4H-silicon carbide in P63mc, #186, Ca_Si, 4H polytype, charge +1, spin 3/2, on the quasi-cubic site of Si, about Cs symmetry, nucleus: Ca with 5 C at 2.24 to 2.98 Å, part of the defect, 2.25 Å from the atom with the most spin; HSE06 (remark: a state with opposed spins is lower; the ground state is unsure); quadrupole coupling eQVzz/h of ⁴³Ca: -0.68 MHz; field-gradient asymmetry η: 0.60; net spin on the atom (in its Voronoi cell): 0.216 electrons; net s spin on the atom (in its PAW sphere): -0.014 electrons; net p spin on the atom (in its PAW sphere): 0.040 electrons; net d spin on the atom (in its PAW sphere): 0.177 electrons
beta-gallium oxide, Ca_Ga-In_Ga associate, charge +1, spin 1, on the Ga site with 6 O at a mean 2.00 Å and the Ga site with 6 O at a mean 2.00 Å, about C1 symmetry, nucleus: Ca with 6 O at 2.13 to 2.32 Å, part of the defect, 2.32 Å from the atom with the most spin; r²SCAN on HSE06 geometries; quadrupole coupling eQVzz/h of ⁴³Ca: 4.12 MHz; net spin on the atom (in its Voronoi cell): -0.006 electrons
cubic yttrium oxide, Ca_Y-N_O associate, charge -1, spin 1/2, on the Y site with 6 O at a mean 2.28 Å, about C1 symmetry, nucleus: Ca with 5 O at 2.29 to 2.41 Å and 1 N at 2.51 Å, part of the defect, 2.51 Å from the atom with the most spin; HSE06; quadrupole coupling eQVzz/h of ⁴³Ca: 2.08 MHz; field-gradient asymmetry η: 0.53; net spin on the atom (in its Voronoi cell): 0.033 electrons; net s spin on the atom (in its PAW sphere): 0.004 electrons; net p spin on the atom (in its PAW sphere): 0.005 electrons; net d spin on the atom (in its PAW sphere): 0.014 electrons